Calculated properties

Task: estimate the MACE-MPA-0 (machine-learned potential) result for NbTiSr2O6 (space group I4/m).
Answer: volume 12.9 Å³/atom

Q: What does MS-PBEl give for orthorhombic magnesium silicon nitride (space group Pna21) (ε_biax = +0.75% in the (100) plane)?
A: The volume is 10.9 Å³/atom.